Computed values

optB88-vdW run on CrIr5 [P4/mmm], (110) surface, 5.7 Å film (remark: doubtful: it includes the strain energy of another functional's geometry) finished: surface energy γ = 3.43 J m-2
r2SCAN run on tetragonal Nb2MnPd intermetallic [P4/mmm] finished: a = 2.908 angstrom, unit-cell parameter c = 7.250 angstrom